First-principles data

AlGa<sub>2</sub>N<sub>3</sub> [Imm2] | SevenNet-l3i5 (machine-learned potential) | average volume per atom: 11.4 Å^3/atom
In4AlP3As2 [R3m], (11-20) surface, 8.3 Å film | GGA-PBEsol | VBM depth below vacuum: 5.22 eV
Al<sub>2</sub>CdS<sub>4</sub> [I4<sub>1</sub>/amd] | PBE0@PBE | computed largest energy gap near the Fermi level: 4.223 eV | computed E<sub>gap</sub> (HOMO-LUMO): 4.223 eV; vs experiment: Al2CdS4 (tetragonal, I-4): band gap = 4.2 eV (approximate)
NiAs-type MgS [P63/mmc], Ag substituting for Mg, 1 in 18 | mBJ (remark: doubtful) | net spin magnetization integrated over the cell: 1 Bohr magnetons | maximum local spin moment: 0.240 Bohr magnetons